DFT results

Calculations on the aqueous cleavage of the Ge-O bond of GeH3-OH by HF2⁻ (3 further explicit waters, etchant at 1 mol/L, associative path) with r²SCAN-D4/SMD//B3LYP-D4 (remark: this method missed its lab check) yield a Gibbs free energy of the reactant complex relative to the separated reactants at 25 °C of 13.4 kJ mol⁻¹, a Gibbs free energy of the intermediate (adduct) relative to the separated reactants at 25 °C of 18.6 kJ mol⁻¹ and a Gibbs energy ΔG of the post-reactive complex relative to the reactants at infinite separation (25 °C) of 7.9 kJ mol⁻¹.
With r²SCAN-D4/SMD//B3LYP-D4, we obtain for the aqueous oxidation of the Si-Si bond of Si(SiH3)2(OH)-SiH3 (a cluster model of silicon) by H2O2 (no further explicit waters, etchant at 1 mol/L, one-step oxidation) (remark: this method missed its lab check) a Gibbs free energy of the reactant complex relative to the separated reactants at 25 °C of 19.7 kJ mol⁻¹ and a Gibbs energy ΔG of the post-reactive complex relative to the reactants at infinite separation (25 °C) of -500.9 kJ mol⁻¹.
With r²SCAN-D4/SMD//B3LYP-D4, we obtain for the NH3-assisted SiF3-NHSiH3 + H2O reaction (aqueous Si–N cleavage, silicon nitride cluster model) (3 extra explicit H2O, [etchant] = 1 M, associative pathway) (remark: this method missed its lab check) a Gibbs free energy of the reactant complex relative to the separated reactants at 25 °C of 20.1 kJ mol⁻¹, a free-energy difference at 25 °C (first intermediate, an adduct, minus separated reactants) of -0.1 kJ mol⁻¹, a ΔG(separated reactants → adduct Int2) at 25 °C of -43.0 kJ mol⁻¹, a ΔG‡ for H transfer via TS3 measured from the separated reactants at 25 °C of -17.3 kJ mol⁻¹, a ΔG(separated reactants → adduct IM3) at 25 °C of -20.7 kJ mol⁻¹ and a ΔG(separated reactants → adduct Int4) at 25 °C of -17.9 kJ mol⁻¹.
Calculations on the aqueous Hf(OH)3-OHf(OH)3 + F⁻ reaction (Hf–O cleavage, HfO2 cluster model) (microsolvated by 3 extra waters, 1 mol/L etchant, metal binds the entering ligand first) with r²SCAN-D4/SMD//B3LYP-D4 (remark: this method missed its lab check; includes the metal's uptake of water; the metal may hold too few waters; forms with a further bridge, which can be much lower, were left out) yield a Gibbs free energy of the reactant complex relative to the separated reactants at 25 °C of -43.9 kJ mol⁻¹, a ΔG_TS1 relative to the sum of the isolated reactants (Hf–F bond making, T = 25 °C) of -18.3 kJ mol⁻¹, a free energy at 25 °C of the intermediate with the bond unbroken and a new non-aqua ligand on the metal centre, relative to the isolated reactants of -95.6 kJ mol⁻¹, a Gibbs free energy of TS2 (Hf–O bond cleavage) relative to the separated reactants at 25 °C of -50.0 kJ mol⁻¹ and a Gibbs energy ΔG of the post-reactive complex relative to the reactants at infinite separation (25 °C) of -51.7 kJ mol⁻¹.
With r²SCAN-D4/SMD//B3LYP-D4, we obtain for the aqueous oxidation of the Ge-H bond of GeH(SiH3)2-H (a cluster model of SiGe) by peracetic acid (3 further explicit waters, etchant at 1 mol/L, one-step oxidation) (remark: this method missed its lab check) a Gibbs free energy of the reactant complex relative to the separated reactants at 25 °C of 25.1 kJ mol⁻¹, an activation free energy ΔG‡ with respect to the isolated reactants for Ge–H/O–O cleavage and Ge–O/H–O formation with 2 H transferred at 25 °C of 69.3 kJ mol⁻¹ and a Gibbs energy ΔG of the post-reactive complex relative to the reactants at infinite separation (25 °C) of -326.2 kJ mol⁻¹.
With r²SCAN-D4/SMD//B3LYP-D4, we obtain for aqueous-phase Si–C bond cleavage by H2O in Si(OH)2F-CH2SiH3 (SiC or SiCO cluster model) (model with 3 extra explicit waters, reacting associatively in pure water) (remark: this method missed its lab check) a Gibbs free energy of the reactant complex relative to the separated reactants at 25 °C of 4.0 kJ mol⁻¹, a Gibbs free energy of the intermediate (adduct) relative to the separated reactants at 25 °C of 69.5 kJ mol⁻¹, a Gibbs free energy of TS2 (Si–C bond cleavage with 3 H transfers) relative to the separated reactants at 25 °C of 152.6 kJ mol⁻¹ and a Gibbs energy ΔG of the post-reactive complex relative to the reactants at infinite separation (25 °C) of -71.9 kJ mol⁻¹.
With r²SCAN-D4/SMD//B3LYP-D4, we obtain for Si-N bond scission by aqueous H2SO4 in Si(NH2)3-NHSiH3 (a model cluster for Si3N4) (3 additional explicit water molecules, 1 M preassociated etchant, associative pathway) (remark: this method missed its lab check) a Gibbs free energy of the reactant complex relative to the separated reactants at 25 °C of -42.7 kJ mol⁻¹, a ΔG_TS1 relative to the sum of the isolated reactants (Si–O bond making, T = 25 °C) of -34.5 kJ mol⁻¹, a free-energy difference at 25 °C (first intermediate, an adduct, minus separated reactants) of -54.2 kJ mol⁻¹, a ΔG(separated reactants → adduct Int2) at 25 °C of -104.1 kJ mol⁻¹, a ΔG‡ for H transfer via TS3 measured from the separated reactants at 25 °C of -105.7 kJ mol⁻¹ and a ΔG(separated reactants → adduct IM3) at 25 °C of -107.9 kJ mol⁻¹.
With LC-ωPBE-D3(BJ)/SMD//B3LYP-D4, we obtain for the aqueous cleavage of the Si-O bond of SiH3-OSiH3 (a cluster model of hydrogen silsesquioxane) by H3PO4 (3 further explicit waters, etchant at 1 mol/L, direct path with no adduct) (remark: this method missed its lab check) a Gibbs free energy of the reactant complex relative to the separated reactants at 25 °C of 31.8 kJ mol⁻¹, a ΔG‡ relative to separated reactants (Si-O forming, Si-O breaking, 3 H transfers, 25 °C) of 59.1 kJ mol⁻¹ and a Gibbs energy ΔG of the post-reactive complex relative to the reactants at infinite separation (25 °C) of 24.2 kJ mol⁻¹.
With r²SCAN-D4/SMD//B3LYP-D4, we obtain for the aqueous cleavage of the In-N bond of [In(OH)3-NH2]⁻ (a cluster model of InN in an alkali) by F⁻ (microsolvated by 3 extra waters, 1 mol/L etchant, metal binds the entering ligand first) (remark: this method missed its lab check; continuum solvation is poor at so high a charge; includes the metal's uptake of water; the metal may hold too few waters) a Gibbs free energy of the reactant complex relative to the separated reactants at 25 °C of -29.3 kJ mol⁻¹, a ΔG_TS1 relative to the sum of the isolated reactants (In–F bond making, T = 25 °C) of -14.6 kJ mol⁻¹, a free energy at 25 °C of the intermediate with the bond unbroken and a new non-aqua ligand on the metal centre, relative to the isolated reactants of -35.5 kJ mol⁻¹, a Gibbs free energy of TS2 (In–N bond cleavage) relative to the separated reactants at 25 °C of -8.3 kJ mol⁻¹ and a Gibbs energy ΔG of the post-reactive complex relative to the reactants at infinite separation (25 °C) of -22.4 kJ mol⁻¹.
With ωB97M-V/SMD//B3LYP-D4, we obtain for the aqueous cleavage of the Si-O bond of Si(OPO(OH)2)(OSiH3)2-OSiH3 (a cluster model of SiO2) by OH⁻ (3 extra explicit H2O, [etchant] = 1 M, associative pathway) (remark: this method missed its lab check) a Gibbs free energy of the reactant complex relative to the separated reactants at 25 °C of -81.0 kJ mol⁻¹, a Gibbs energy of activation for TS1 measured from the separated reactants (Si-O formation and H transfer, 25 °C) of -44.6 kJ mol⁻¹, a Gibbs free energy of the intermediate (adduct) relative to the separated reactants at 25 °C of -61.2 kJ mol⁻¹, a Gibbs free energy of TS2 (Si–O bond cleavage with H transfer) relative to the separated reactants at 25 °C of -36.6 kJ mol⁻¹ and a Gibbs energy ΔG of the post-reactive complex relative to the reactants at infinite separation (25 °C) of -82.8 kJ mol⁻¹.
Calculations on the Si-N bond-breaking reaction in wet etching of silicon nitride by aqueous F⁻ (cluster model Si(NH2)2F-NHSiH3) (3 extra explicit H2O, [etchant] = 1 M, associative pathway) with PBE0-D3(BJ)/SMD//B3LYP-D4 (remark: this method missed its lab check) yield a Gibbs free energy of the reactant complex relative to the separated reactants at 25 °C of 20.8 kJ mol⁻¹, a Gibbs energy of activation for TS1 measured from the separated reactants (Si-O formation and H transfer, 25 °C) of 73.7 kJ mol⁻¹, a free-energy difference at 25 °C (first intermediate, an adduct, minus separated reactants) of 49.0 kJ mol⁻¹, a relative Gibbs energy of TS2 (2 H transfers, 25 °C, separated reactants = 0) of 53.2 kJ mol⁻¹, a ΔG(separated reactants → adduct Int2) at 25 °C of -2.3 kJ mol⁻¹ and a ΔG(isolated reactants → TS3) at 25 °C with the Si-F bond forming in TS3 of 71.6 kJ mol⁻¹.
With ωB97M-V/SMD//B3LYP-D4, we obtain for the aqueous SiH(GeH3)(SiH3)-GeH3 + F⁻ reaction (Si–Ge cleavage, SiGe cluster model) (3 extra explicit H2O, [etchant] = 1 M, associative pathway) (remark: this method missed its lab check) a Gibbs free energy of the reactant complex relative to the separated reactants at 25 °C of 34.9 kJ mol⁻¹, a ΔG_TS1 relative to the sum of the isolated reactants (Si–F bond making, T = 25 °C) of 56.4 kJ mol⁻¹, a free-energy difference at 25 °C (first intermediate, an adduct, minus separated reactants) of 51.0 kJ mol⁻¹, a free energy of intermediate 2, with the bond cleaved and a new group on the centre, relative to the isolated reactants at 25 °C of 72.6 kJ mol⁻¹, a relative Gibbs energy of TS3 at 25 °C (Si-O bond formation and H transfer, separated reactants = 0) of 95.0 kJ mol⁻¹ and a Gibbs energy ΔG of the post-reactive complex relative to the reactants at infinite separation (25 °C) of -8.7 kJ mol⁻¹.
Calculations on the cleavage of the Ga–N bond by HCl in water for the GaCl2(H2O)-NH2 cluster model of GaN (3 extra explicit H2O, [preassociated etchant] = 1 M, via initial coordination of the entering group to the metal) with LC-ωPBE-D3(BJ)/SMD//B3LYP-D4 (remark: this method missed its lab check; includes the metal's uptake of water; the metal may hold too few waters) yield a Gibbs free energy of the reactant complex relative to the separated reactants at 25 °C of -7.6 kJ mol⁻¹, a ΔG_TS1 relative to the sum of the isolated reactants (Ga–Cl bond making, T = 25 °C) of 20.6 kJ mol⁻¹, a free energy at 25 °C of the intermediate with the bond unbroken and a new non-aqua ligand on the metal centre, relative to the isolated reactants of -13.0 kJ mol⁻¹, a Gibbs free energy of TS2 (Ga–N bond cleavage with H transfer) relative to the separated reactants at 25 °C of 41.3 kJ mol⁻¹ and a Gibbs energy ΔG of the post-reactive complex relative to the reactants at infinite separation (25 °C) of -29.3 kJ mol⁻¹.
With LC-ωPBE-D3(BJ)/SMD//B3LYP-D4, we obtain for aqueous Si-N scission with HF2⁻ as the etching species (Si(CH3)3-NHSiH3 cluster for SiCN) (3 extra explicit H2O, [etchant] = 1 M, associative pathway) (remark: this method missed its lab check) a Gibbs free energy of the reactant complex relative to the separated reactants at 25 °C of 29.1 kJ mol⁻¹, a ΔG_TS1 relative to the sum of the isolated reactants (Si–F bond making, T = 25 °C) of 79.4 kJ mol⁻¹, a Gibbs free energy of the intermediate (adduct) relative to the separated reactants at 25 °C of 51.9 kJ mol⁻¹ and a Gibbs energy ΔG of the post-reactive complex relative to the reactants at infinite separation (25 °C) of 2.5 kJ mol⁻¹.
Calculations on the aqueous cleavage of the Si-N bond of Si(NH2)3-NHSiH3 (a cluster model of silicon nitride) by HO2⁻ (keeping its O-O bond) (3 further explicit waters, etchant at 1 mol/L, associative path) with ωB97M-V/SMD//B3LYP-D4 (remark: this method missed its lab check) yield a Gibbs free energy of the reactant complex relative to the separated reactants at 25 °C of 11.8 kJ mol⁻¹, a ΔG_TS1 relative to the sum of the isolated reactants (Si–O bond making, T = 25 °C) of 40.4 kJ mol⁻¹, a free-energy difference at 25 °C (first intermediate, an adduct, minus separated reactants) of 27.8 kJ mol⁻¹, a relative free energy of the second transition structure (H transfer) at 25 °C, with the sum of the isolated reactants set to zero of 62.7 kJ mol⁻¹, a ΔG(separated reactants → adduct Int2) at 25 °C of 59.0 kJ mol⁻¹ and a Gibbs energy ΔG of the post-reactive complex relative to the reactants at infinite separation (25 °C) of -5.7 kJ mol⁻¹.
Calculations on rupture of the silicon–oxygen bond of the low-k organosilicate model compound Si(OSiH3)2(CH3)-OSiH3 by H2SO4 in an aqueous medium (3 additional explicit water molecules, 1 M preassociated etchant, associative pathway) with r²SCAN-D4/SMD//B3LYP-D4 (remark: this method missed its lab check) yield a Gibbs free energy of the reactant complex relative to the separated reactants at 25 °C of 32.5 kJ mol⁻¹, a Gibbs energy of activation for TS1 measured from the separated reactants (Si-O formation and H transfer, 25 °C) of 87.8 kJ mol⁻¹, a Gibbs free energy of the intermediate (adduct) relative to the separated reactants at 25 °C of 83.6 kJ mol⁻¹, a Gibbs free energy of TS2 (Si–O bond cleavage with H transfer) relative to the separated reactants at 25 °C of 84.2 kJ mol⁻¹ and a Gibbs energy ΔG of the post-reactive complex relative to the reactants at infinite separation (25 °C) of 32.9 kJ mol⁻¹.